Simulation summary

optB88-vdW//r²SCAN+rVV10 predicts that the reaction [C3H7O]* + HfCl4 → Cl* + [C3H7O]HfCl3 at a full inhibitor layer of isopropanol (bound by iPrOH → C3H7O* + ½ H2; 3.8 per nm²) on clean Ru(0001) surface (slab cell with a surface area of 1.57 nm²) (remark: not checked against measurements; the separated products may be too high) has a reaction energy (from the separated reactants to the separated products) of -0.29 eV.